Computed values

SnCa6Sr6Si5 in P-6, -0.75% biaxial strain in the (0001) plane; vdW-DF3-opt2; elastic strain energy 0.835 meV atom⁻¹; mean biaxial stress (tension positive) -0.587 GPa
GaPt2Mn in Fm-3m; PBEsol (remark: doubtful: the cell is unstable against strain in DFT); c11 152.4 GPa; c12 223.2 GPa; c44 80.26 GPa
sodium cyanide in Cc, at 0.5 GPa; LDA; V/N 14.5 Å3/atom
Fe3CoPdIr in P3m1; LDA; net spin moment 1.45 μ_B/atom
titanium orthosilicate in Cmmm; PBEsol (remark: without LO-TO splitting); top zone-centre optical mode 849 cm-1
BaAl2SnO6 in R-3; HSE06; heat of formation -2.71 eV per atom
FeSc2CaO6 in R-3; r2SCAN; calculated bandgap 0.68 eV
chalcopyrite silver gallium sulfide in I-42d, +1.6% biaxial strain in the (110) plane; HSE06; calculated smallest valence-to-conduction band gap at the same k-point 2.213 eV; hole effective mass (harmonic mean over directions) 0.577 m₀; mean biaxial stress (tension positive) 1.661 GPa [expt.: unstrained AgGaS2 (chalcopyrite, I-42d): band gap = 2.75 eV]